Simulation summary

tetragonal CoCu₂Ni₂ (space group I4mm, #107) by PBEsol → magnetic moment per atom 0.5 Bohr magnetons per atom